Computed values

With HSE06, we obtain for a (110)-oriented surface of cubic ScPt₂In (Fm3̄m) (6.9 Å thick film) a calculated VBM–CBM gap of 0.00 eV.
Calculations on monoclinic TlZnCl₃ (C2/m) with HSE12 yield a calculated VBM–CBM gap of 5.50 eV.